Simulation summary

[hybrid DFT (HSE06)] monoclinic Al7BN8 [Cm, monoclinic], iron substituting for aluminum (Fe_Al), alloy with ordered site occupancy, 4b crystallographic site with 4 adjacent nitrogen atoms, 1.90 Å away on average: r_min(Fe–N), charge state q = +2 = 1.73 angstrom, off-center distance of the Fe dopant, charge state +2 = 0.11 angstrom, r_min(Fe–N), charge state q = 0 = 1.91 angstrom, off-center distance of the Fe dopant, charge state 0 = 0.03 angstrom, r_min(Fe–N), charge state q = -1 = 2.00 angstrom, off-center distance of the Fe dopant, charge state -1 = 0.06 angstrom